Calculated properties

| Crystal | Symmetry | Theory | Im ε_inter at ħω = 0.5 eV | Im ε_inter at ħω = 0.75 eV | Im ε_inter at ħω = 1 eV | Im ε_inter at ħω = 1.25 eV | Im ε_inter at ħω = 1.5 eV | Im ε_inter at ħω = 2 eV |
|---|---|---|---|---|---|---|---|---|
| Sr2Zn5Al | Cmcm | DFT (r2SCAN) | 112 | 64 | 45 | 25 | 18 | 16 |